Calculated properties

Within HSE06 on r2SCAN geometries, an O atom (bonded to 3 Ga and 1 Zn; to 2 Ga and 1 Zn without the defect; 2.44 Å from the defect) at interstitial H (charge -1; as H on metal; nearest metals Ga at 1.6 Å, Ga at 2.0 Å, Ga at 2.5 Å, Ga at 3.1 Å and Zn at 3.4 Å) in a-GaZnO (Ga:Zn = 2:1) (remark: such values missed their lab check; a learned potential made the glass; usually not the lowest form at this charge) is found to have a ¹⁷O quadrupolar coupling constant C_Q of 2.60 MHz. Within LAK on r2SCAN geometries, an O atom (bonded to 3 In and 1 Ga; 3.94 Å from the defect) at interstitial H (charge -1; as a hydroxyl; nearest metals Ga at 2.4 Å, In at 2.8 Å, Zn at 2.9 Å, Zn at 3.0 Å and Ga at 3.6 Å) in amorphous multicomponent oxide with In, Ga and Zn cations in a mole ratio of 3:2:1 (remark: such values missed their lab check; a learned potential made the glass; it may ionize in a larger cell; metals trap two of the electrons, and in HSE06 such forms are almost never as stable as charge +1; includes a lasting rearrangement of the glass) is found to have a ¹⁷O quadrupolar coupling constant C_Q of -2.09 MHz.